DFT results

Within hybrid DFT (HSE06), Sr5NbN5 in Pbcm is found to have a clamped-ion dielectric permittivity ε(∞) of 5.17, a lowest optical phonon frequency ω_opt(Γ) of 31 1/cm and a maximum zone-center phonon frequency with LO-TO splitting of 794 1/cm.